DFT results

Q: What does SCAN give for HfZrTiN3 (hafnium zirconium titanium nitride) (space group #156) (remark: doubtful: it includes the strain energy of another functional's geometry)?
A: The formation energy is -1.96 eV per atom.

Q: What does PET-OMAD-S (machine-learned potential) give for ZrTaSi2 (zirconium tantalum silicide) (space group #38)?
A: The formation energy is -0.46 eV per atom.

Q: What does optB88-vdW give for Ni3Sn2Sb2 (space group C2/m) (+2.25% shear strain between [010] and [100])?
A: The calculated bandgap is 0.00 eV.

Q: What does PET-OMat-S (machine-learned potential) give for the Nb-Co-Pt compound NbCo2Pt (space group #123) (+2% [110] uniaxial strain)?
A: The energy difference ΔE with respect to the unstrained lattice is 5.080 meV per atom and the uniaxial tensile stress (negative in compression) is 5.868 GPa.

Task: estimate the SevenNet-l3i5 (machine-learned potential) result for ordered Sn0.25Ge0.75O2 (space group #12).
Answer: cell volume per atom 10.4 Å3/atom

Task: estimate the MS2 result for the Cu-Ni-Sn compound Cu5NiSn2 (space group #38) ((010) biaxial strain, ε∥ = -3%, ε⊥ = 0).
Answer: density of states N(E) averaged over approximately EF ± 0.2 eV 0.377 states/eV per atom

Q: What does GGA-PBEsol give for C2GeSi5 (space group Cm)?
A: The mean distance between the carbon site and the 4 closest atoms is 1.910 Å.

Task: estimate the GGA-PBEsol result for In4GaAlN6 (space group P3m1) (remark: doubtful).
Answer: formation energy -0.26 eV per atom